Simulation summary

1. HfPtS2Se2 (space group Pm): PET-OMat-S+D3(BJ) (machine-learned potential) (remark: without LO-TO splitting) highest-frequency Γ mode without LO–TO splitting 327 cm^-1